When dissociation of Ir(acac)(CO)<sub>2</sub>* into Ir(CO)<sub>2</sub>* and acac* on Ir(111) holding 23.0 B adatoms per nm² (1.61 nm² cell, acac: acetylacetonate) is calculated with rev-vdW-DF2 (remark: the layer has a lower arrangement that the search missed; the search may have missed a lower arrangement of the layer; DFT didn't follow the whole path), the Ir-O distance in the transition state (breaking bond) is 2.79 Å, the magnitude of the transition state's imaginary frequency (rigid slab) is 205 cm-1, the net Bader charge on the adsorbate in the transition state is -1.04 e and the zero-point correction to the forward barrier is -0.06 eV.